Calculated properties

Compound & Symmetry & System & Functional & Work function Φ [eV] \\
\hline
YIrZn & Pnma & (102) surface & r²SCAN & 3.53 \\
AlRuO4 & No. 109 & (100) slab & r²SCAN & 6.69 \\
Mn2Co3Al & No. 65 & (131) slab & r²SCAN & 4.62 \\
MoPd & No. 129 & (001) slab & GGA-PBEsol & 4.53 \\
NiB & No. 141 & (114) slab, no spin & r²SCAN & 5.09 \\
TiNi2Pt & No. 63 & (112) slab, no spin & r²SCAN & 4.46 \\
Hf5Ir3B & No. 193 & (10-11) slab & GGA-PBEsol & 3.76 \\
HfGaAlGe & I-4m2 & (110) surface & r²SCAN & 4.17 \\